DFT results

PBEsol ΔSCF on r²SCAN+rVV10 geometries gives an F atom (in F5W; bonded to W; 1.9 Å above the adsorbate-free surface's top heavy atom; one of 2 alike) of the adsorbed product of the step WF6 → WF5* + F* on clean (-111) face of HfO2 in the monoclinic phase (adsorbate coverage of 0.76 per nm²) (remark: its lab check passed, but had no case like this; the product may have lower forms; less sure, as electrons probably drifted into a level that the hole pulls down) a F 1s BE (vs. E_vac of the adsorbate-free surface, one-point calibration to experiment) of 690.54 eV.
r²SCAN+rVV10 predicts that a gain peak (mostly the O-H stretch of OH bonded to three Rh) in the infrared difference spectrum (after less before, reacting groups only, field normal to the surface, 20 cm-1 line width) of the step H2O → OH* + H* (H2O dissociates at a bond to H) on clean Rh(111) surface (cell covering 1.0 square nanometres) (remark: not checked against measurements; the product may have lower forms) has an IR intensity increase ΔI per cell, as one line of the same peak height of 49 km/mol.